DFT results

Formula & Space group & System & Theory & Remark & Result \\
\hline
a-InGaO (In:Ga = 1:5) & - & O atom (bonded to 3 Ga; 2.92 Å from the defect) at an O vacancy (charge 0; the missing O was bonded to 1 In and 2 Ga; nearest metals In at 1.4 Å, Ga at 1.5 Å, Ga at 2.5 Å, In at 3.4 Å and Ga at 3.6 Å) & HSE06 on r2SCAN geometries & such values missed their lab check; a learned potential made the glass & nuclear quadrupole coupling constant C_Q of ¹⁷O 5.48 MHz \\
rutile O$_{2}$Ti & P4$_{2}$/mnm & Mg–F complex (Mg$_{\mathrm{Ti}}$–F$_{\mathrm{O}}$), charge 0, spin 1/2, about C1 symmetry, nucleus: F with 1 Mg at 2.01 Å and 2 Ti at 2.09 to 2.11 Å, part of the defect, 2.6 Å from the atom with the most spin & PBEsol on HSE06 geometries & this charge is never the stable one & atomic spin population (Voronoi partitioning) 0.000 electrons \\
H$_{2}$ on fluorinated wurtzite ZnO(10$\bar{1}$0) with 11.9 F/nm² & - & coverage 0.75 per nm², intact & r2SCAN+rVV10 in VASP & not checked against measurements; the surface is metastable, as it has a lower form & E$_{slab}$+ads − E$_{slab}$ − E$_{ads}$,free -0.09 eV \\
(11$\bar{2}$0) face of 4H-SiC, initially bare, after uptake of 7.5 Br per square nanometre & - & removal of one surface atom as SiBr4(g), 1.07 nm² cell & r2SCAN+rVV10 & not checked against measurements; an upper bound & lowest-energy removal cost among the sites examined, any ligands taken off the surface 3.91 eV \\
PtAl2 & Fm-3m & Ca migration by the vacancy mechanism, on Al's site, paired with a vacancy of Al & RPBE on r2SCAN geometries & not checked against measurements & binding energy of the solute–vacancy pair (positive values mean binding) 0.76 eV \\
Cl elimination from adsorbed RhCl(CO)$_{2}$ to adsorbed Rh(CO)$_{2}$ on Si-terminated RhSi(011) (MnP-type, lattice axes b < a < c) carrying 7.6 I/nm² & - & 1.58 nm² cell & rev-vdW-DF2 & this method missed its lab check on clean surfaces' barriers; the saddle is mainly another motion than the bond's breaking; it binds differently on the clean surface & ΔE$_{TS}$ relative to the clean surface (gas-phase reference for both) 3.12 eV \\
freestanding Hf$_{0.5}$Zr$_{0.5}$O$_{2}$ membrane with ($\bar{1}$11) faces and 6 cation layers, derived from the monoclinic P21/c polymorph & - & Hf and Zr in alternate planes, with 2 H2O taken up on each face, doped with 1 La for Hf and 1 interstitial H per 44 Å² cell, dopants in the second cation layer at the face with the higher vacuum level before doping & r2SCAN on r2SCAN+rVV10 geometries & not checked against measurements; sensitive to the arrangement of H & Δ(ΔE$_{vac}$) on doping (higher minus lower vacuum-level face of the undoped film) 0.23 eV \\
Si vacancy with added 4 H near the interface of pseudomorphic Si0.5Ge0.5 on Si(001) & - & 3.4 Å into the Si from interface 1 & HSE06 & one site in one model & net spin moment, q = 0 0.00 μB \\
HfSiO4 & I41/amd & N on O's site next to Y on Hf's site, charge 0, spin 1, about Cs symmetry, nucleus: Hf with 7 O at 2.04 to 2.30 Å and 1 N at 2.23 Å, 2.23 Å from the atom with the most spin & r2SCAN on HSE06 geometries & the isotropic part lacks core polarization & isotropic component of the ¹⁷⁷Hf hyperfine tensor -18.3 MHz; axial part (A∥ − A$_{iso}$)/2 of the ¹⁷⁷Hf hyperfine tensor -0.81 MHz \\
amorphous In-Ga-Zn oxide (In:Ga:Zn = 2:1:3) & - & Ga atom (bonded to 4 O; 3.21 Å from the defect) at an O vacancy (charge 0; the missing O was bonded to 3 In; nearest metals In at 1.9 Å, In at 2.0 Å, In at 2.6 Å, Ga at 2.7 Å and Ga at 3.2 Å) & r2SCAN & such values missed their lab check; a learned potential made the glass & gallium-71 quadrupolar coupling C_Q -22.0 MHz; asymmetry parameter η of the electric field gradient tensor 0.75 \\
a-In–Ga–Zn–O with cation ratio In:Ga:Zn = 10:1:1 & - & In atom (bonded to 4 O; to 5 O without the defect; 2.76 Å from the defect) at interstitial H (charge +1; as a hydroxyl; nearest metals In at 2.6 Å, In at 2.6 Å, Zn at 2.7 Å, In at 2.8 Å and In at 3.3 Å) & HSE06 on r2SCAN geometries & such values missed their lab check, which had only other elements; a learned potential made the glass & indium-115 quadrupolar coupling C_Q -284 MHz \\
uncovered (111) face of aluminum & - & Cl atom (bonded to 2 Al of the surface) of reacted ClF3 (split into Cl (on Al) and 3 × F (on Al)), coverage 0.91 per nm² & r2SCAN+rVV10 & other products may be lower & minimum adsorbate–substrate bond length d(Cl–Al) 2.34 Å; largest Cl(adsorbate)–Al(surface) bond distance 2.42 Å; z coordinate relative to the highest non-hydrogen atom of the slab without adsorbate 2.3 Å \\
a-Si$_{3}$N$_{4}$ with 4.3 NH$_{2}$/nm² and 4.3 NH/nm² & - & etch step (*N)SiF3 + HF(g) + HF(g) → *NH + HF(g) + SiF4(g) (HF breaking the last Si-N back bond, with a second HF as the proton's relay; once the site has reacted with 2 HF), at the Si that starts bonded to F at 1.57, F at 1.58, F at 1.59 and N at 1.68 Å, whose 1.68 Å bond breaks, 1.16 nm² cell & rev-vdW-DF2//r2SCAN+rVV10 & not checked against measurements; one patch of a glass that a learned potential made; one site of one small amorphous model; the reference surface relaxed to a lower form; the surface is metastable, as it has a lower form & ΔE on going from isolated reactants to isolated products at the preferred site among those tested -0.80 eV \\
Si-I & - & S–In complex (S$_{\mathrm{Si}}$–In$_{\mathrm{Si}}$), in its lowest form at each charge & HSE06 & - & thermodynamic transition level ε(+1/0) relative to the valence band maximum at a hydrostatic volumetric strain of -1.5% 0.931 eV; thermodynamic transition level ε(+1/0) relative to the valence band maximum at a hydrostatic volumetric strain of +1.5% 0.944 eV; defect level (+1/0) above E$_{v}$ with -2% biaxial strain in the (001) plane, in the energetically preferred orientation 0.786 eV; defect level (+1/0) above E$_{v}$ with +2% biaxial strain in the (001) plane, in the energetically preferred orientation 0.734 eV; (+1/0) charge transition level above the VBM at -1% strain under uniaxial stress along [110], most favorable defect orientation 0.845 eV; (+1/0) charge transition level above the VBM at +1% strain under uniaxial stress along [110], most favorable defect orientation 0.872 eV \\
rutile O$_{2}$Sn & - & Zn–Ta complex (Zn$_{\mathrm{Sn}}$–Ta$_{\mathrm{Sn}}$), charge +1, spin 1, about C1 symmetry, nucleus: Ta with 6 O at 1.86 to 2.09 Å, part of the defect, 4.9 Å from the atom with the most spin & PBEsol on HSE06 geometries & transition-metal guests' couplings missed their lab check; not a gapped ground state in this method; the PAW potential made test molecules' isotropic parts too large; the isotropic part lacks core polarization & isotropic part a$_{iso}$ of the ¹⁸¹Ta hyperfine tensor -1.97 MHz \\
bare Mo(110) & - & band of the rock of CH3 bonded to N (mixed with the antisymmetric N-C stretch of CH3 bonded to N; the 4th highest in wavenumber of 4 such; one mode per cell) at the reacting site after the step SiMe3(NMe2) → SiMe3* + NMe2*, 1.1 nm² cell & PBEsol & such values missed their lab check in r2SCAN+rVV10; the product may have lower forms & harmonic wavenumber 993 cm-1 \\
Ni_Si in Ti$_{5}$Si$_{3}$(0001) (Si/Ti-terminated, site depth 5.1 Å) & - & - & BEEF-vdW on rescaled rev-vdW-DF2 geometries & the same calculation in rev-vdW-DF2 missed its lab check on pure metals & substitution energy relative to bulk Si and ferromagnetic bulk Ni 1.62 eV \\
a-In–Ga–Zn–O with cation ratio In:Ga:Zn = 1:2:1 & - & O atom (bonded to 2 In and 2 Ga; 3.42 Å from the defect) at an O vacancy (charge +2; the missing O was bonded to 1 In, 1 Ga and 2 Zn; nearest metals Ga at 2.5 Å, In at 2.6 Å, Zn at 2.6 Å, Zn at 3.4 Å and Ga at 3.5 Å) & HSE06 on r2SCAN geometries & such values missed their lab check; a learned potential made the glass; the sign means little, as η is near 1 & nuclear quadrupole coupling constant C_Q of ¹⁷O 2.18 MHz \\
bixbyite In2O3 & Ia-3 & Ge on In's site next to Mg on In's site, charge 0, on the In site with 6 O at 2.18 Å and the In site with 6 O at 2.13 to 2.23 Å, atom: O with 1 Ge at 1.91 Å, 2 In at 2.17 to 2.23 Å and 1 Mg at 2.38 Å, 1.9 Å from the defect & HSE06 ΔSCF on r2SCAN geometries & such values missed their lab check & O 1s core-level binding energy shift from the defect-free crystal -0.04 eV \\
IrSi & Pnma & Pt diffusion by exchange with a vacancy, on Si's site, paired with a vacancy of Si, axes b < a < c & r2SCAN & this method missed its lab check; an upper bound & activation energy of diffusion at a fixed vacancy concentration 0.26 eV \\
SiHI2 adsorbed on Si-terminated PtSi(011) (axes b < a < c) precovered with 4.4 PF3 per nm² & - & 1.58 nm² cell & r2SCAN+rVV10//rev-vdW-DF2 & the same calculation in rev-vdW-DF2 missed its lab check on clean surfaces; the layer rearranges into a lower form than its reference; an adsorbed state may be short-lived; the search may have missed a lower arrangement of the layer & formation energy relative to HI(g), SiH$_{4}$(g) and H$_{2}$(g) -2.36 eV; adsorption energy penalty vs. the clean surface (positive = weaker binding) 0.50 eV \\
reaction Cu(Me-amd)* → Cu* + Me-amd* on Al/Cu-terminated θ-CuAl2(101) & - & Me-amd: N,N'-dimethylacetamidinate & RPBE//rev-vdW-DF2 & this method puts whole depositions too far uphill & energy change of the surface reaction, each species adsorbed on its own -0.03 eV \\
H at an interstitial site in amorphous In-Si oxide (In:Si = 5:1 at. ratio) & - & - & HSE06 (relaxed in HSE06) & a learned potential made the glass; not checked against measurements; in r2SCAN it would probably ionise first at some sites & site-to-site standard deviation of the lowest H hopping barrier, metal-to-metal hops, q = -1 0.23 eV \\
a-In–Ga–Zn–O with cation ratio In:Ga:Zn = 1:4:1 & - & 15 O atoms (those within 4 Å of the defect) at an O vacancy holding one H (charge +1; as H on metal; the missing O was bonded to 1 In, 1 Ga and 1 Zn; nearest metals Ga at 2.1 Å, Zn at 2.1 Å, In at 2.7 Å, Ga at 2.7 Å and Zn at 3.1 Å) & r2SCAN & not checked against measurements; a learned potential made the glass; without the cell's charged background, about 0.2 eV higher per unit of positive charge & initial-state ⟨E$_{B}$(defect) − E$_{B}$(no defect)⟩ for the O 1s level of the same atoms 0.05 eV \\